According to DFT (LDA), a Bi atom occupying a Sn lattice site in MgCu₄Sn (space group F-43m) (site fraction 1/4) (remark: doubtful: it includes the strain energy of another functional's geometry) has an energy of substitution of 0.88 eV.

According to vdW-DF-C09, C substituting for N (site 2 of 5) in Ga6N5P (space group P3m1) (1 in 15) (remark: doubtful: it includes the strain energy of another functional's geometry) has an energy of substitution of 2.15 eV.

According to DFT-PBEsol, a B atom occupying an Al lattice site (next to 4 Ag and 8 Al) in Ag₃Al₄ (space group I4/mmm) (site fraction 1/20) has an energy of substitution of 2.01 eV.

At the DFT (r2SCAN) level, an Au atom occupying a Pd lattice site in Pt₅PdSi₃ (space group C2) (site fraction 1/4) (remark: doubtful: it includes the strain energy of another functional's geometry) shows an energy of substitution of 1.35 eV.

According to revPBE+D3(BJ), a C atom occupying a N lattice site in willemite-II silicon nitride (site fraction 1/16) (remark: doubtful: it includes the strain energy of another functional's geometry) has an energy of substitution of 3.06 eV.

According to vdW-DF-cx, Ge substituting for Sb in breithauptite (NiSb) (space group P63/mmc) (1 in 16) (remark: doubtful: it includes the strain energy of another functional's geometry) has an energy of substitution of 0.09 eV.

According to PET-OMAD-S (machine-learned potential), a Ba atom occupying a Cs lattice site in CsRb₃ (space group Fm-3m) (site fraction 1/8) has an energy of substitution of 0.42 eV.

At the AM05 level, Bi substituting for Te (next to 1 Cd and 3 Zn) in CdZn5S3Te3 (space group P3m1) (1 in 9) (remark: doubtful: it includes the strain energy of another functional's geometry) shows an energy of substitution of 1.73 eV.